With optB88-vdW//rev-vdW-DF2, we obtain for CH₃OH* → CH₃O* + H* on Mo(110) precovered with 1.7 C₆H₆/nm² (1.75 nm² cell) (remark: the same calculation in rev-vdW-DF2 missed its lab check on clean surfaces' barriers; the clean surface's cell may differ in width) an energy of the transition state less that on the clean surface, both relative to the gas of 0.12 eV.

With rev-vdW-DF2, we obtain for the reaction Ru(EtCp)(dmpd)* → Ru(EtCp)* + dmpd* on Ru(10-15) precovered with 5.9 NH per nm² (1.69 nm² cell, dmpd: 2,4-dimethylpentadienyl) (remark: this method missed its lab check on clean surfaces' barriers; the layer rearranges into a higher form than its reference, and a lower one may exist; the search may have missed a lower arrangement of the layer; the clean surface was searched harder than the layer) an energy of the transition state less that on the clean surface, both relative to the gas of 2.65 eV.

Calculations on the reaction Rh(Me-amd)(CO)2* → Rh(Me-amd)(CO)* + CO* on Rh(111) precovered with 11.4 Al per nm² (1.57 nm² cell, Me-amd: N,N'-dimethylacetamidinate) with r²SCAN+rVV10//rev-vdW-DF2 (remark: the same calculation in rev-vdW-DF2 missed its lab check on clean surfaces' barriers; the layer has a lower arrangement that the search missed; the barrier may be far too high, as the path may not begin at the reactant's lowest pose; the surface itself rearranges; the search may have missed a lower arrangement of the layer; only an estimate, as no saddle converged; the slab's lower magnetic state isn't used; it binds differently on the clean surface) yield an energy of the transition state less that on the clean surface, both relative to the gas of 0.17 eV.

Calculations on the reaction CH3CH(CH3)OH* → CH3CH(CH2)OH* + H* on Ir(111) precovered with 2.9 CH2CHCH2 per nm² (1.03 nm² cell) with RPBE//rev-vdW-DF2 (remark: the layer rearranges into a higher form than its reference, and a lower one may exist) yield an energy of the transition state less that on the clean surface, both relative to the gas of 1.13 eV.